BiSbSe3, two-dimensional (2D) nanosheet / GLLB-SC / mean electron mass: 0.14 electron masses